W3Te2Se2S2 (P3m1, #156) by r2SCAN+rVV10 -> per-atom electron population of the occupied W(5d) states 5.0, occupied W 5d band centre relative to the VBM -3.42 eV, per-atom electron population of the occupied Te(5s) states 1.8, occupied Te 5s band centre relative to the VBM -11.45 eV, per-atom electron population of the occupied Te(5p) states 4.1, occupied Te 5p band centre relative to the VBM -3.45 eV
La4PdAg3 (Pmm2, #25) by DFT-r2SCAN -> cell volume per atom 28.0 Å³/atom
Sr2Ag4ZnSn3 (P-4m2, #115) by DFT-r2SCAN -> resistivity × MFP, worst axis 23.6 ×10⁻¹⁶ Ω m²
RbBa2IO6 (R-3) by DFT-r2SCAN -> zz component of the O electric-field-gradient tensor in its principal axis system 13.4 ×10²¹ V/m², EFG asymmetry parameter η at the O site 0.13, O quadrupolar coupling magnitude 8.29 MHz, frequency of the uppermost O NQR line 2.48 MHz
SmPtSn (P-62m, #189) by DFT-r2SCAN -> ε″ (interband, 0.5 eV) 10, ε″ (interband, 0.75 eV) 11, ε″ (interband, 1 eV) 16, ε″ (interband, 1.25 eV) 26, ε″ (interband, 1.5 eV) 27, ε″ (interband, 2 eV) 20
Ni2Ga3 (P-3m1, #164) by DFT-r2SCAN -> incompressibility 144 GPa
LaZn3Al (Cmme, #67) by DFT-r2SCAN -> modulus of rigidity 47.4 GPa, E 118 GPa, lateral contraction ratio ν 0.25, crystal density 6.14 g/cm3, inverse volume compressibility 78.2 GPa, Ranganathan–Ostoja-Starzewski anisotropy index 0.59
Ni5Zn2Ge (I4/mmm, #139) by DFT-r2SCAN -> average QTAIM atomic volume of Ni 11.1 Å^3, average QTAIM atomic volume of Zn 11.1 Å^3, average QTAIM atomic volume of Ge 12.6 Å^3
C10H6F2N4 (P-1) by r2SCAN+rVV10 shifted to the HSE06 gap -> refractive index at 589 nm at 34° to the c axis 1.52, refractive index at 589 nm in a direction 47° from the a axis 2.22, refractive index at 589 nm for light polarized at 39° to b 2.47
Eu6CrSi2S14 (P3, #143) by DFT-r2SCAN -> net spin moment 1.74 μB per atom
C6H4BCl3N2Se (C2/m) by r2SCAN+rVV10 -> average C Bader charge 0.17 e, average H Bader charge 0.09 e, average B Bader charge 2.13 e, average N Bader charge -1.31 e, average Se Bader charge 1.23 e, average Cl Bader charge -0.71 e
Cu3AuIn (Imma) by DFT-r2SCAN -> CIELAB lightness L* 85, CIELAB red-green coordinate a* 0.00, b* (CIELAB color) 9, C* (CIELAB color) 9
C6H10Cl4N2Pt (P21/c, #14) by r2SCAN+rVV10 -> atomisation energy per atom including spin-orbit effects 4.14 eV atom⁻¹
C12H14O2S (P-1, #2) by r2SCAN+rVV10 -> C11 20.7 GPa, C12 9.2 GPa, C13 5.1 GPa, C22 28.1 GPa, C23 7.9 GPa, C33 26.3 GPa
RhPd2Al2 (Cmmm, #65) by DFT-r2SCAN -> average QTAIM atomic volume of Rh 21.2 Å^3, average QTAIM atomic volume of Pd 20.2 Å^3, average QTAIM atomic volume of Al 5.1 Å^3
V3CrRh (C2/m, #12) by DFT-r2SCAN -> minimum vanadium–chromium bond distance d_min 2.47 Å, first-neighbor distance r(V–V) 2.51 Å, minimum vanadium–rhodium bond distance d_min 2.56 Å
Hf2Pd9Al (P4/mmm, #123) by DFT-r2SCAN -> resistivity × MFP, worst axis 36.0 ×10⁻¹⁶ Ω m²
NH4CsBr2 (I41/amd) by DFT-HSE06 -> theoretical Eg 5.19 eV
ScZr2Zn5 (I4/mmm, #139) by DFT-r2SCAN -> average Sc Bader charge 1.42 e, average Zr Bader charge 1.07 e, average Zn Bader charge -0.71 e
Y6Fe2Ga (Immm) by DFT-r2SCAN -> density of states at the Fermi level 0.70 per eV per atom
ordered Ba0.5Sr0.5H2 (P4/mmm, #123) by DFT-r2SCAN -> minimum strontium–hydrogen bond distance d_min 2.59 Å, minimum barium–hydrogen bond distance d_min 2.69 Å
Sr2FeSnO6 (Fm-3m, #225) by r2SCAN+U -> absolute value of the spin moment μS at the Fe site (SOC included) 3.57 μB, total spin magnetic moment with spin-orbit coupling 4.00 μB per formula unit
Ba2SrGa2Sn2 (Immm, #71) by DFT-r2SCAN -> formation energy -0.72 eV atom⁻¹
AuZnSn2 (R3m, #160) by DFT-r2SCAN -> per-atom electron population of the occupied Au(5d) states 9.7, occupied Au 5d band centre relative to EF -5.01 eV, per-atom electron population of the occupied Zn(3d) states 10, occupied Zn 3d band centre relative to EF -7.67 eV, per-atom electron population of the occupied Sn(5s) states 1.7, occupied Sn 5s band centre relative to EF -6.79 eV